Simulation summary

interstitial H in amorphous InGaZnO4 (cooled at 270 K/ps), mean over sites
functional: DD-PBE0
remark: a learned potential made the glass; not checked against measurements; some of its traps are shallow in r2SCAN, and may ionise in a larger cell
(+1/−1) charge transition level below the CBM: -0.13 eV
depth of the ε(+1/-1) transition level below the CBM, after any downhill hop at each charge: -0.11 eV

substitutional N at the O site in a-InGaZnO with In:Ga:Zn = 1:4:1, O site with initial bond lengths O–Zn = 1.96 and 1.98 Å, O–Ga = 2.02 Å, O–In = 2.17 Å
functional: HISS
remark: a learned potential made the glass; not checked against measurements, and a related check on crystals missed; a single hole may be bound too weakly; one site in one model
(0/−1) charge transition level below the CBM: 1.75 eV
(0/−1) charge transition level above the VBM: 2.18 eV

H-occupied O vacancy in amorphous In-Ga oxide with In:Ga = 2:1, averaged over sites
functional: HISS
remark: a learned potential made the glass; not checked against measurements; leaves out sites that trap nothing, so probably too deep for the whole film; some of its traps are shallow in r2SCAN, and may ionise in a larger cell
(+1/−1) charge transition level below the CBM: -0.74 eV
depth of the ε(+1/-1) transition level below the CBM, after any downhill hop at each charge: -0.80 eV

interstitial oxygen in amorphous indium gallium zinc oxide (In:Ga:Zn = 1:2:1), site relaxing to a peroxide at q = 0, first O: d(O–Ga) = 1.91, 2.11 Å, second O: d(O–Ga) = 1.95 Å, d(O–Zn) = 2.03 Å
functional: r2SCAN meta-GGA
remark: a learned potential made the glass; not checked against measurements, and a related check on crystals missed; a single hole may be bound too weakly; one site in one model; includes a lasting rearrangement of the glass
(0/−1) charge transition level below the CBM: 0.49 eV
(−1/−2) charge transition level below the CBM: 1.10 eV
(0/−1) charge transition level above the VBM: 1.00 eV
(−1/−2) charge transition level above the VBM: 0.39 eV

O2 interstitial in amorphous In2O3, void-adjacent site whose q = 0 configuration is triplet O2 with neither O metal-bound
functional: HISS
remark: a learned potential made the glass; not checked against measurements, and a related check on crystals missed; one site in one model; includes a lasting rearrangement of the glass
(0/−2) charge transition level below the CBM: 0.24 eV
(−1/−2) charge transition level below the CBM: 0.41 eV

substitutional F at the O site in a-InGaZnO with In:Ga:Zn = 4:1:1, O site, originally CN = 3 with r(O–Ga) = 1.85, 1.87 Å and r(O–In) = 2.13 Å
functional: HSE06 (relaxed in HSE06)
remark: a learned potential made the glass; not checked against measurements; one site in one model; includes a lasting rearrangement of the glass
(+1/−1) charge transition level below the CBM: -1.63 eV

substitutional N at the O site in a-InGaZnO with In:Ga:Zn = 2:2:1, O site, original bond lengths 1.83 Å (Ga), 1.99 Å (Zn), 2.18 Å (In)
functional: HSE06 (relaxed in HSE06)
remark: a learned potential made the glass; not checked against measurements, and a related check on crystals missed; one site in one model
(+1/0) charge transition level below the CBM: 0.88 eV
(0/−1) charge transition level below the CBM: 0.77 eV
(+1/−1) charge transition level above the VBM: 1.63 eV
(+1/0) charge transition level above the VBM: 1.58 eV
(0/−1) charge transition level above the VBM: 1.69 eV

interstitial oxygen in amorphous indium gallium zinc oxide (In:Ga:Zn = 1:1:4), at a site where it rests at charge 0 as a peroxide ion, with O bonded to Zn at 2.03 Å, Zn at 2.10 Å, Zn at 2.11 Å, and O bonded to Zn at 1.96 Å, In at 2.26 Å
functional: HSE06 (relaxed in HSE06)
remark: a learned potential made the glass; not checked against measurements, and a related check on crystals missed; one site in one model
(0/−1) charge transition level below the CBM: 0.39 eV
(−1/−2) charge transition level below the CBM: 1.16 eV
(0/−2) charge transition level above the VBM: 1.66 eV
(0/−1) charge transition level above the VBM: 2.05 eV
(−1/−2) charge transition level above the VBM: 1.27 eV

F_O defect in a-Ga-Zn-O (Ga/Zn = 1/1), O site, originally CN = 3 with r(O–Ga) = 1.83, 1.84 Å and r(O–Zn) = 1.98 Å
functional: r2SCAN meta-GGA
remark: a learned potential made the glass; not checked against measurements; one site in one model
(+1/−1) charge transition level below the CBM: -0.36 eV

self-trapped holes (a peroxide at charge +2) in amorphous In-Ga oxide (In:Ga = 1:5), on atoms within a few Å of an O site at the top of the valence band, originally bonded to Ga at 1.81 Å, Ga at 1.98 Å, In at 2.07 Å
functional: HISS
remark: a learned potential made the glass; not checked against measurements, and a related check on crystals missed; one site in one model
(+2/0) charge transition level below the CBM: 2.76 eV
(+2/0) charge transition level above the VBM: 1.45 eV

O-site vacancy in amorphous quaternary In–Ga–Zn–O, In:Ga:Zn = 4:2:3, simulation cell of 168 atoms, sample ID 2
functional: r2SCAN meta-GGA
remark: a learned potential made the glass; not checked against measurements; the RPA puts such levels lower in energy
E_C − ε(+2/0) with each charge state at its lowest-energy site: -0.27 eV

interstitial oxygen in amorphous indium gallium zinc oxide (In:Ga:Zn = 2:1:3), at a site where it rests at charge 0 as a peroxide ion, with O bonded to Zn at 1.95 Å, Zn at 1.97 Å, Zn at 2.43 Å, and O bonded to Zn at 1.95 Å, In at 2.22 Å
functional: HSE06 (relaxed in HSE06)
remark: a learned potential made the glass; not checked against measurements, and a related check on crystals missed; the RPA puts such levels lower in energy; one site in one model
(0/−2) charge transition level below the CBM: 0.74 eV